ordered Hf0.5Zr0.5O2 (Pc, monoclinic), C-C pair (C(O)–C(O)), an ordered alloy, in its lowest form at each charge | DD-r2SCAN (remark: not checked against measurements) | defect relaxation volume for q = 0 7.4 Å^3 | slope of the defect formation energy versus biaxial strain in the (001) plane (tensile positive) for charge state 0 -374 meV/% | strain derivative of the defect formation energy under uniaxial tension along [100], charge state 0 -138 meV/%
α-germanium, As–vacancy pair (E center) (As(Ge)–v(Ge)), at the measured lattice, charge -2, spin 1/2, about Cs symmetry, nucleus: Ge with 4 Ge at 2.45 to 2.46 Å, 4.31 Å from the atom with the most spin, mean of 2 alike | HSE06 hybrid DFT (remark: probably depends on the cell's size; sensitive to the k-mesh; the isotropic part lacks core polarization) | isotropic ⁷³Ge hyperfine constant -4.28 MHz | anisotropic ⁷³Ge hyperfine coupling constant b (A∥ = a + 2b) -1.04 MHz
La on Si's site near the interface of nitrided SiO2 on the polar faces of 4H-SiC, 2.9 Å into the 4H-SiC from interface 1, the Si face, (0001), of 4H-SiC against nitrided SiO2 | r2SCAN meta-GGA (remark: one site in one model; a metastable level in HSE06) | ε(+1/0) − E_VBM, 4H-SiC 0.13 eV
InSb (F-43m) at a substitutional Hg doping level of 4.5×10²⁰ cm⁻³ (In-site dopant fraction x = 3.12%), periodic array of neutral dopants, at the undoped r2SCAN+rVV10 lattice, no spin-orbit coupling | HSE06 on r2SCAN geometries (remark: this method missed its lab check) | increase in the optical gap ΔE_g,opt (undoped host, rigid bands, equal hole density) 0.402 eV | Drude effective mass for an equal density of holes in the rigid bands of the undoped host 0.370 mₑ | unscreened plasmon energy of the undoped host at matched hole density in the rigid-band approximation (RBA) 1.30 eV
thermal ALD of TaN on N-terminated ε-TaN(10-11) from TaBr5, then H2, then NH3, doses: 10 Pa for 2 s then 100 Pa for 10 s then 100 Pa for 10 s, with 5 s purges | a mean-field microkinetic model on r2SCAN+rVV10//rev-vdW-DF2 (worse than guessing on published processes) (remark: this model missed its lab check; the model lacks some of a nitride's states, so a lack of growth may be false; no growth of TaN; that may be false, as this functional puts deposition too far uphill; the amount may depend on the film's assumed reach) | net N GPC at 400 °C 0.00 atoms/nm² | net Ta GPC at 400 °C 0.00 atoms/nm²
adsorbate-free W (110) facet, surface W atom (bonded to 10 W, and to F of the adsorbate; level with the adsorbate-free surface's top heavy atom; one of 2 alike) beside reacted CF2 (split into CF (on W) and F (on W)), coverage 0.88 per nm² | r2SCAN ΔSCF on r2SCAN+rVV10 geometries (remark: its lab check passed, but had no case like this; other products may be lower) | binding energy of the W 4f7/2 photoemission line (zero at the Fermi level, calibrated using one measured line) 31.37 eV | ΔBE(W 4f7/2) vs. the substrate peak -0.02 eV | initial-state contribution to the substrate-referenced tungsten 4f7/2 binding-energy shift 0.14 eV | final-state (screening) contribution to the W 4f7/2 binding energy shift from the substrate line -0.16 eV
In in place of one Si atom 3.4 Å below the Si/Ti-terminated TiSi(210) surface, axes b < c < a | rev-vdW-DF2 | height of In relative to the top atomic plane of the clean surface -3.26 Å | shift of In from its lattice site 0.16 Å | shortest d(In–Si) 2.53 Å | shortest d(In–Ti) 2.63 Å | partial charge on In from Bader analysis -0.80 e | maximum atomic displacement d_max in the host 0.24 Å
hydroxylated β-Ga2O3(010) (5.8 terminal OH/nm², 5.8 bridging OH/nm²), O atom (in C2H6GaO; bonded to H and Ga, and to Ga of the surface; accepting an H bond from O) of the adsorbed product of the step O-GaEt2* + H2O → O-GaEt(OH)* + C2H6 (earlier: GaEt3 binds at O-H and loses Et as C2H6), coverage 0.73 per nm² | r2SCAN on r2SCAN+rVV10 geometries (remark: the product may have lower forms) | ground-state partial charge on O from Bader analysis -1.29 e | q_Bader(O) with the core hole (hole charge included) -0.80 e | increase in the adsorbate's Bader electron population with the core hole (an overestimate of the charge transfer) 0.25
Si(100)-(2×1), with one F on each dimer atom, etch step (*Si)2(*SiF)SiF + F(g) → (*Si)(*SiF)SiF2 + *Si• (F• breaking the Si-Si back bond; biaxially strained by -2%), 1.14 nm² cell | HSE06-D3(BJ)//r2SCAN+rVV10 with a CCSD(T) cluster correction (remark: not checked against measurements; its electronic state is in doubt) | reaction energy from the separated reactants to the product -3.36 eV
OH-terminated m-HfO2(001) (7.6 bridging OH nm⁻²), surface Hf atom (bonded to 6 O, and to N of the adsorbate; 0.9 Å below the adsorbate-free surface's top heavy atom) beside the adsorbed product of the step O-H* + Ta(NtBu)(NEt2)3 → O-Ta(NtBu)(NEt2)2* + HNEt2, coverage 0.95 per nm² | r2SCAN ΔSCF on r2SCAN+rVV10 geometries (remark: its lab check passed, but had no case like this; its calibration, in a metal, may not carry over; the product may have lower forms; less sure for a transition metal in a compound) | BE(Hf 4f7/2) relative to E_vac of the surface prior to adsorption (single-line experimental calibration) 21.32 eV
GaP (F-43m) with Zn on 1.56% of the Ga sites (3.9×10²⁰ cm⁻³), periodic array of neutral dopants, at the undoped r2SCAN lattice, no spin-orbit coupling | LAK on r2SCAN geometries (remark: not checked against measurements) | free holes per dopant 1
gaseous TiCpMe2, name: (cyclopentadienyl)dimethyltitanium | G0W0@ωB97X-D3(BJ)//ωB97X-D3(BJ) (remark: not checked against measurements) | electron binding energy of occupied level 13, numbered downward from the highest with degenerate levels taken together 22.7 eV | electron binding energy of occupied level 14, numbered downward from the highest with degenerate levels taken together 27.2 eV